First-principles data

Formula	Case	Method	Remark	Result
O vacancy with added SH near the a-Al2O3/a-InGaZnO4 interface	0.6 Å into the amorphous Al2O3 from interface 1	HSE06	one site in one model; a lower structure may be missing; the passivant doesn't stay bonded at the defect; not checked against measurements	passivation reaction energy (negative if exothermic) exchanging atoms with orthorhombic S8 and H2 molecules (Fermi level at mid-gap of amorphous InGaZnO4) 0.83 eV; passivation reaction energy (negative if exothermic) from H2S, releasing 1/2 H2 (Fermi level at mid-gap of amorphous InGaZnO4) 1.26 eV
V_O + SH near the interface of a-SiO2 on a-InGaZnO4 (model no. 2)	1.2 Å into the amorphous InGaZnO4 from interface 1	HISS	one site in one model; the defect moves or rebonds away from this site; a nearby site is lower; a lower structure may be missing; the passivant doesn't stay bonded at the defect; includes a wider rearrangement of the stack; not checked against measurements	passivation reaction energy (negative if exothermic) exchanging atoms with orthorhombic S8 and H2 molecules (Fermi level at mid-gap of amorphous InGaZnO4) -1.16 eV; passivation reaction energy (negative if exothermic) from H2S, releasing 1/2 H2 (Fermi level at mid-gap of amorphous InGaZnO4) -0.66 eV
Si dangling bond (backed by three O) with added SH near the interface of SiO2 on Si(001)	3.1 Å into the amorphous SiO2 from interface 1	HISS	one site in one model; the site was built around H, so may be tight; a lower structure may be missing; not checked against measurements	passivation reaction energy (negative if exothermic) exchanging atoms with orthorhombic S8 and H2 molecules (Fermi level at mid-gap of Si) -2.91 eV; passivation reaction energy (negative if exothermic) from H2S, releasing 1/2 H2 (Fermi level at mid-gap of Si) -2.41 eV